Formula  Space group  Theory  Resistivity from phonons at 300 K (in the basal plane) [μΩ cm]  Resistivity from phonons at 300 K (along c) [μΩ cm]  Electron-phonon coupling constant λ  Electrons' mean free path at 300 K [nm]
CdSnTe₂  R-3m  GGA-PBEsol  73.64  73.61  0.676  4.406